Calculated properties

polar Pca2₁ phase of ZrO2 with 6.25 cat.% La and 6.25 cat.% Nb, film orientation (001), biaxial strain +2%, one Zr28La2Nb2O64 SQS, switching path: uniform, polar ↔ spacer layer swap | DFT (r2SCAN) (remark: not checked against measurements) | switching barrier 2.5 meV per formula unit | energy of the reversed state relative to the start, with the dopants left in place -2.5 meV per formula unit | spontaneous polarization (half the charge switched along c) 37.5 μC/cm²
polar orthorhombic (Pca21) HfO2 with Y on 6.25% of the cation sites, Gd on 6.25% of the cation sites and compensating vacancies on 3.12% of the O sites, stress-free, one quasi-random Hf28Y2Gd2O62 cell, uniform polarization reversal with oxygen crossing the cation planes, through Pbcm | DFT (r2SCAN) (remark: not checked against measurements) | switching barrier 190.1 meV per formula unit | energy of the reversed state relative to the start, with the dopants left in place 23.9 meV per formula unit | spontaneous polarization (half the charge switched along c) 70.1 μC/cm²
polar orthorhombic (Pca21) Hf0.5Zr0.5O2 with Ba on 6.25% of the cation sites and compensating vacancies on 3.12% of the O sites, biaxially strained (-2%) (001) film, single Hf15Zr15Ba2O62 SQS, coherent polarization reversal, O-crossing path through Pbcm (cation planes traversed) | r2SCAN+rVV10 (remark: not checked against measurements) | switching barrier 114.3 meV per formula unit | energy of the reversed state relative to the start, with the dopants left in place -0.6 meV per formula unit | spontaneous polarization (half the charge switched along c) 57.7 μC/cm²
Y,H-codoped polar orthorhombic ZrO2 (Pca2₁) with Y on 3.12% of cation sites and H on 1.56% of anion sites, stress-free, one Zr31YO63H SQS, homogeneous ferroelectric reversal along the tetragonal-mediated path | HSE06 on r2SCAN+rVV10 geometries (remark: not checked against measurements) | switching barrier 39.1 meV per formula unit
polar orthorhombic (Pca21) HfO2 with Er on 6.25% of the cation sites and compensating vacancies on 1.56% of the O sites, (001) film, 0% biaxial strain, Hf30Er2O63 SQS cell, homogeneous polarization switching via the tetragonal phase | DFT (r2SCAN) (remark: not checked against measurements; the tetragonal structure is no minimum here, so the path may pass by others) | switching barrier 70.9 meV per formula unit | energy of the reversed state relative to the start, with the dopants left in place 15.7 meV per formula unit | spontaneous polarization (half the charge switched along c) 47.6 μC/cm²
Li and Al co-doped wurtzite ZnO (4.17% and 4.17% of cation sites, respectively), 0 GPa, one Zn44Li2Al2O48 quasirandom supercell, lowest of the unconstrained ferroelectric switching paths found, 48 formula units | r2SCAN+rVV10 (remark: not checked against measurements) | switching barrier 61.3 meV per formula unit
wurtzite-structure ZnO with 2.08% cation-site occupancy by tin and 2.08% charge-compensating metal-site vacancies, zero pressure, single Zn46SnO48 SQS realization, uniform (no nucleation or domain walls) switching through the layered hexagonal structure | HSE06 on r2SCAN+rVV10 geometries (remark: not checked against measurements) | switching barrier 97.3 meV per formula unit
wurtzite GaN with Ca on 16.7% of the cation sites and Hf on 16.7% of the cation sites, (0001) film at 0% biaxial strain, one quasi-random Ga32Ca8Hf8N48 cell, uniform polarization reversal through the layered hexagonal structure | r2SCAN+rVV10 (remark: not checked against measurements) | switching barrier 338.3 meV per formula unit | energy of the reversed state relative to the start, with the dopants left in place -2.9 meV per formula unit | spontaneous polarization (half the charge switched along c) 114.3 μC/cm²